We ran r²SCAN + SOC on hole carriers in LaY<sub>3</sub>S<sub>6</sub> [P2<sub>1</sub>/m] and found that its Seebeck coefficient at 300 K (doping 1e+18 per cm³) is 468 μV/K, its Seebeck coefficient at 300 K (doping 1e+19 per cm³) is 274 μV/K, its Seebeck coefficient at 300 K (doping 1e+20 per cm³) is 105 μV/K and its Seebeck coefficient at 300 K (doping 1e+21 per cm³) is 3 μV/K.